formula & symmetry & method & result \\
\hline
zhangpeishanite (barium fluoride chloride) & - & HSE & calculated minimum direct band gap 6.83 eV; calculated E$_{gap}$ with SO coupling 6.78 eV \\
YNb$_2$O$_5$N & No. 1 & HSE & calculated minimum direct band gap 3.64 eV \\
Cu$_2$InBS$_4$ & No. 82 & HSE & calculated minimum direct band gap 2.44 eV \\
Ca$_3$(AsO$_4$)$_2$ (calcium orthoarsenate) & No. 166 & HSE & calculated minimum direct band gap 6.19 eV \\
Li$_2$Ca$_4$Si$_4$O$_{13}$ & No. 2 & HSE & calculated minimum direct band gap 6.10 eV \\
LaAsSe$_3$ & No. 33 & HSE & calculated minimum direct band gap 1.66 eV \\
Gd$_3$InO$_6$ & No. 206 & HSE & calculated minimum direct band gap 3.71 eV \\
ordered Mg$_{0.5}$Hg$_{0.5}$SiAs$_2$ & No. 82 & HSE & calculated minimum direct band gap 1.49 eV; calculated E$_{gap}$ with SO coupling 1.42 eV \\
CdIn$_4$Sb$_4$S & No. 44 & HSE & calculated minimum direct band gap 0.32 eV; calculated E$_{gap}$ with SO coupling 0.18 eV \\
Li$_2$MgZrO$_4$ & No. 119 & HSE & calculated minimum direct band gap 4.93 eV; calculated E$_{gap}$ with SO coupling 4.71 eV \\
AgZnGaS$_3$ & No. 8 & HSE & calculated minimum direct band gap 2.03 eV \\
BaSiTeO$_6$ & No. 149 & HSE & calculated minimum direct band gap 5.55 eV \\
CsLaCdTe$_3$ & No. 63 & HSE & calculated minimum direct band gap 2.46 eV \\
Ga2SbP & I-42d & HSE & calculated minimum direct band gap 1.71 eV; calculated E$_{gap}$ with SO coupling 1.51 eV \\
ScIn$_3$S$_6$ & No. 146 & r2SCANh & calculated minimum direct band gap 2.62 eV; calculated E$_{gap}$ with SO coupling 2.48 eV; density 4.41 g/cm^3; ΔE vs. competing phases 40 meV per atom \\
3R-copper indium oxide & - & HSE & calculated minimum direct band gap 2.68 eV \\